β-Si$_3$N$_4$(0001) surface with 6.0 NH$_2$ and 6.0 NH groups per nm², In atom (bonded to 3 C, and to N of the surface) of intact adsorbed InMe3, coverage 0.67 per nm²
functional: r²SCAN ΔSCF on r²SCAN+rVV10 geometries
remark: not checked against measurements
ΔBE(In 3d5/2) vs. In bonded to 3 C in InMe3(g): -2.84 eV
initial-state part of the In 3d5/2 shift (relative to In bonded to 3 C in gaseous InMe3): -1.72 eV
final-state (screening) part of the In 3d5/2 shift (relative to In bonded to 3 C in gaseous InMe3): -1.12 eV

SiHMe3 adsorbed on bare C54-TiSi2(001), coverage 0.64 per nm², intact
functional: optB88-vdW
remark: not checked against measurements; the thin slab distorts; the surface is metastable, as it has a lower form; at best metastable, as a reacted form is lower in r2SCAN+rVV10
electronic adsorption energy ΔE$_{ads}$, exothermic negative: -0.95 eV

Ga-Zn-O in the amorphous phase (Ga:Zn at. ratio 1:1), O atom (neighbours Ga at 1.82 Å (which has 3 O), Ga at 1.88 Å (4 O), Zn at 2.03 Å (3 O); 2.59 Å from the defect) at an O vacancy (charge +1; the missing O was bonded to 2 Ga and 2 Zn; nearest metals Ga at 1.9 Å, Zn at 1.9 Å, Zn at 2.5 Å, Zn at 3.0 Å and Ga at 3.1 Å)
functional: r²SCAN
remark: not checked against measurements; a learned potential made the glass; this form is never the stable one in HSE06
Fermi contact coupling A$_{iso}$ of ¹⁷O: -90.0 MHz
smallest-magnitude principal component of the oxygen-17 hyperfine interaction: -75.0 MHz
intermediate-magnitude principal value of the ¹⁷O hyperfine tensor: -75.0 MHz
largest-magnitude principal component of the oxygen-17 hyperfine interaction: -121 MHz

dissociative ionization of gas-phase BHBr$_2$ by electron impact to give BBr$_2$⁺ + H + 2e⁻
functional: r²SCAN-D4//ωB97X-D3(BJ)
remark: not checked against measurements
thermodynamic energy threshold E$_{thr}$ at 0 K: 11.41 eV

amorphous InGaZnO$_4$ (a-InGaZnO$_4$), Ga atom (bonded to 5 O at 1.86 to 2.24 Å), defect-free, quenched sample 6
functional: r²SCAN
remark: such values missed their lab check; a learned potential made the glass
nuclear quadrupole coupling constant C_Q of ⁷¹Ga: -21.9 MHz
asymmetry parameter η of the electric field gradient tensor: 0.26

moly disilicide (MoSi$_2$) in I4/mmm, free-standing 0.95 nm diameter [110] nanowire, 24 atoms per repeat, as Mo8Si16
functional: PBEsol on rescaled r²SCAN geometries
remark: partly reconstructed from the ideal cut; functionals differ widely on its moments
N(E$_F$): 0.776 states/(eV atom)

gas-phase ligand-exchange reaction Al(CH$_3$)$_2$Cl + BH$_3$ → AlH(CH$_3$)$_2$ + BH$_2$Cl
functional: collision-limit rate theory on r²SCAN-D4//ωB97X-D3(BJ)
remark: not checked against measurements; no saddle was found, and the real rate may be far lower
log10 of the upper-bound bimolecular rate constant in cm³/(molecule·s) at 100 °C (high-pressure limit): -18.9
log10 of the upper-bound bimolecular rate constant in cm³/(molecule·s) at 200 °C (high-pressure limit): -16.6
log10 of the upper-bound bimolecular rate constant in cm³/(molecule·s) at 300 °C (high-pressure limit): -15.2
log10 of the upper-bound bimolecular rate constant in cm³/(molecule·s) at 400 °C (high-pressure limit): -14.2

Si(100)-(2×1), with one Cl on each dimer atom, C atom (in C3H6O2; bonded to 2 H and 2 C) of reacted EtCOOH (inserted into a surface Si-Si bond), coverage 0.85 per nm²
functional: r²SCAN ΔSCF on r²SCAN+rVV10 geometries
remark: other products may be lower
C 1s binding energy (referenced to the vacuum level of the adsorbate-free surface, calibrated to one measured line): 290.19 eV